Task: estimate the r2SCAN+rVV10 result for the reaction Ge-Se + H2O → Ge-OH + H-Se of one molecule with one Ge-Se bond in GeSe (amorphous) (at one 2.47 Å bond picked as typical, with the attacked Ge bonded to 2 Se and 2 Ge, and the leaving Se to 3 Ge at angles of 111° and 116° to the bond, with the molecule beside it, before it reacts) (remark: a learned potential made the glass).
Answer: Bader charge on the attacked Ge atom 0.56 e, net atomic charge of the leaving Se from Bader analysis -0.64 e, Bader charge of the oxygen from the molecule -1.26 e and atoms-in-molecules (AIM) net charge of the transferred hydrogen 0.59 e